clean α-Al2O3(0001), surface Al atom (bonded to 3 O, and to C of the adsorbate; 0.5 Å above the adsorbate-free surface's top heavy atom; one of 2 alike) beside reacted GaMe3 (split into CH3Ga (on O) and 2 × CH3 (on Al)), surface coverage 0.73 nm⁻² by PBEsol ΔSCF on r2SCAN+rVV10 geometries (remark: its lab check passed, but had no case like this; other products may be lower) → XPS chemical shift of Al 2p3/2 from the substrate component -0.93 eV